Computed values

| compound | space group | method | shear modulus [GPa] | Young's modulus [GPa] |
|---|---|---|---|---|
| Cd10Ga3O16 | R-3m | r2SCAN | 42 | 114 |
| In6IrO12 | R-3 | r2SCAN+rVV10 | 64 | 171 |
| triclinic NiGa3V4O16 | No. 2 | r2SCAN+U | 62 | 155 |
| NiV2O6 | C2/m | r2SCAN+U+rVV10 | 54 | 139 |
| Hf2N3 | Ia-3 | r2SCAN | 68 | 186 |
| orthorhombic PtGeTe | No. 29 | r2SCAN+rVV10 | 74 | 186 |
| Ca2MgSi2 | P4/mbm | r2SCAN | 37 | 90 |
| cubic Ni21InB20 | No. 221 | r2SCAN | 103 | 268 |